Simulation summary

crystal  system  functional  remark  result
amorphous HfO2 with 6.7 OH per nm² on which Mo(cht)(CO)3 has adsorbed as Mo(cht)(CO)2* with release of CO  reaction Mo(cht)(CO)2* + H2 → Mo(cht)(CO)(H2)* + CO (with further changes of bonds), 1.19 nm² cell  optB88-vdW//r²SCAN+rVV10  not checked against measurements; a higher saddle may lie on the way; a lower path may exist; one patch of a glass that a learned potential made; the precursor's own reaction is doubtful; the reference surface relaxed to a lower form; the surface rearranged as it relaxed  activation barrier relative to the adsorbed state 2.59 eV; apparent activation energy relative to the separated reactants 2.46 eV
bare TiN(100) surface  RuO4 adsorbed on a full inhibitor layer of methanethiol (bound by MeSH → CH3S* + ½ H2; 6.2 per nm²), 1.78 nm² cell  transition-state theory on rev-vdW-DF2//r²SCAN+rVV10  not checked against measurements; with estimated vibrations  molecular desorption activation energy from the local Arrhenius slope at 250 °C 1.43 eV; base-10 logarithm of the rate constant for desorption of the intact molecule in s⁻¹ at 150 °C 0.8; base-10 logarithm of the rate constant for desorption of the intact molecule in s⁻¹ at 250 °C 4.0; base-10 logarithm of the rate constant for desorption of the intact molecule in s⁻¹ at 350 °C 6.2
bare W(110) slab  reaction [C4H9S]* + SiH(NMe2)3 → NMe2* + [C4H9S]SiH(NMe2)2 (SiH(NMe2)3 = tris(dimethylamino)silane) at a full inhibitor layer of butanethiol (bound by BuSH → C4H9S* + ½ H2; 6.1 per nm²), 1.48 nm² cell, gas at 10 Pa  transition-state theory on optB88-vdW//r²SCAN+rVV10  not checked against measurements; from a constrained structure, not a true saddle; the final products' energy is unknown; with estimated vibrations  common logarithm of the net per-site reaction rate in s⁻¹ at 150 °C, competition from other reactions ignored -117.7; common logarithm of the net per-site reaction rate in s⁻¹ at 250 °C, competition from other reactions ignored -96.0; common logarithm of the net per-site reaction rate in s⁻¹ at 350 °C, competition from other reactions ignored -81.2
bare Ru(0001) slab  reaction [C8H19O3P]* + Ru(tmm)(CO)3 → [C8H19O3P]Ru(tmm)(CO)2* + CO (Ru(tmm)(CO)3 = tricarbonyl(trimethylenemethane)ruthenium) at a full inhibitor layer of octylphosphonic acid (bound by OctPO3H2 → PC8H18O3* + ½ H2; 5.7 per nm²), 1.57 nm² cell, gas at 10 Pa  transition-state theory on r²SCAN+rVV10  not checked against measurements; a structure isn't fully relaxed; an inhibitor lifts off the surface, over an unknown barrier; from a constrained structure, not a true saddle; the final products' energy is unknown; with estimated vibrations  common logarithm of the net per-site reaction rate in s⁻¹ at 150 °C, competition from other reactions ignored -45.5; common logarithm of the net per-site reaction rate in s⁻¹ at 250 °C, competition from other reactions ignored -37.1; common logarithm of the net per-site reaction rate in s⁻¹ at 350 °C, competition from other reactions ignored -31.3
methylated amorphous SiO2 (a model of SiOCH), with 2.8 Si-CH3 and 1.4 OH per nm², carrying the product of O-H* + CoCp(CO)2 → O-Co(CO)2* + CpH  reaction Co(CO)2* + H2 → CoH(CO)2* + H* (with that H on an atom that held the fragment), 1.45 nm² cell  HSE06-D3(BJ)//r²SCAN+rVV10  not checked against measurements; one patch of a glass that a learned potential made; the slab may have a lower form  activation barrier relative to the adsorbed state 0.45 eV
bare Cu(111) slab  (cyclopentadienyl)tris(dimethylamido)hafnium adsorbed on a full inhibitor layer of (dimethylamino)dimethyl(octyl)silane (bound by SiMe2(nOct)(NMe2) → SiC12H28N* + ½ H2; 1.3 per nm²), less one molecule per cell,, 1.48 nm² cell  r²SCAN+rVV10  not checked against measurements  energy of molecular adsorption, with negative values meaning bound -1.43 eV